First-principles data

aluminium nitride, boron-vacancy pair (B_Al–V_Al), charge 0, spin 3/2, about C1 symmetry, nucleus: N with 3 Al at 1.86 to 1.88 Å, 3.76 Å from the atom with the most spin; r²SCAN on HSE06 geometries; ¹⁴N nuclear quadrupole coupling constant: 4.40 MHz; spin-up minus spin-down electron count in the atom's Voronoi cell: 0.661 electrons
sinoite (disilicon dinitride oxide), oxygen-vacancy pair (O_N–V_N), charge +1, spin 1/2, about C1 symmetry, nucleus: N with 3 Si at 1.71 to 1.74 Å, 4.7 Å from the atom with the most spin; r²SCAN on HSE06 geometries (remark: this charge is never the stable one); ¹⁴N nuclear quadrupole coupling constant: -1.81 MHz; spin-up minus spin-down electron count in the atom's Voronoi cell: 0.060 electrons
β-Si3N4 in P63/m, C on N's site next to a vacancy of N, charge -1, spin 1/2, on the N site with 3 Si at a mean 1.73 Å and the N site with 3 Si at a mean 1.74 Å, about Cs symmetry, nucleus: N with 3 Si at 1.73 to 1.74 Å, 4.16 Å from the atom with the most spin, mean of 2 alike; r²SCAN on HSE06 geometries; ¹⁴N nuclear quadrupole coupling constant: -2.29 MHz; spin-up minus spin-down electron count in the atom's Voronoi cell: 0.004 electrons
α-quartz silicon(IV) oxide in #154, interstitial nitrogen (N_i), charge 0, spin 1/2, about C1 symmetry, nucleus: N with 1 O at 1.31 Å and 2 Si at 1.74 Å, part of the defect, 1.31 Å from the atom with the most spin; r²SCAN on HSE06 geometries; ¹⁴N nuclear quadrupole coupling constant: 3.92 MHz; spin-up minus spin-down electron count in the atom's Voronoi cell: 0.368 electrons
gallium mononitride, substitutional copper impurity at the gallium site (Cu_Ga), charge -1, spin 1/2, about Cs symmetry, nucleus: N with 3 Ga at 1.90 to 1.92 Å and 1 Cu at 2.04 Å, 2.04 Å from the atom with the most spin, mean of 2 alike; r²SCAN on HSE06 geometries; ¹⁴N nuclear quadrupole coupling constant: -1.09 MHz; spin-up minus spin-down electron count in the atom's Voronoi cell: 0.045 electrons
zinc-blende boron nitride, boron vacancy (V_B), charge -1, spin 1, about Cs symmetry, nucleus: N with 4 B at 1.56 to 1.59 Å, 2.45 Å from the atom with the most spin, mean of 4 alike; r²SCAN on HSE06 geometries; ¹⁴N nuclear quadrupole coupling constant: 0.14 MHz; spin-up minus spin-down electron count in the atom's Voronoi cell: 0.041 electrons